[LDA on r²SCAN+rVV10 geometries] a free-standing (112) film of 8 cation layers cut from tetragonal (P42/nmc) Hf0.5Zr0.5O2, indexed on a 3.6 × 3.6 × 5.2 Å cell, Hf and Zr in alternate planes, with 3 × (O added as a peroxide) on each face per 37 Å² cell (remark: not checked against measurements; it may have no barrier to the lower form; rough, as the bare film leaves this phase; only metastable): adsorption energy per O atom as peroxide, relative to the bare film and O2 (negative if favorable) = 0.098 eV
[optB88-vdW//r²SCAN+rVV10] bare Ru(0001), reaction BuPO3H2 → C4H10O3P* + H* (by C-H scission; BuPO3H2 = butylphosphonic acid), 1.01 nm² cell (remark: not checked against measurements): reaction energy with the products still adsorbed and the surface annealed, referenced to the separated reactants = -1.71 eV
[rev-vdW-DF2] SiH3 on Si-terminated TaSi2(10-12) with 9.2 Cl atoms per nm² preadsorbed, simulation cell of 1.53 nm² in the surface plane (remark: the surface itself rearranges; the layer rearranges into a higher form than its reference, and a lower one may exist; may include a further rebuilding of the surface; the layer is metastable): shortest adsorbate-surface Si-Si bond length = 2.32 Å, shortest adsorbate-to-substrate Si–Ta bond distance = 2.92 Å, shortest adsorbate-to-substrate H–Ta bond distance = 1.94 Å, longest Si-H bond length in the adsorbate = 1.61 Å
[HSE06 on r²SCAN geometries] amorphous Ga-Zn-O with Ga:Zn = 1:2, O atom (bonded to 3 Zn; 3.28 Å from the defect) at interstitial H (charge -1; as H on metal; nearest metals Zn at 1.7 Å, Zn at 1.7 Å, Zn at 2.8 Å, Ga at 2.8 Å and Zn at 3.1 Å) (remark: such values missed their lab check; a learned potential made the glass; usually not the lowest form at this charge): ¹⁷O quadrupolar coupling constant C_Q = 3.84 MHz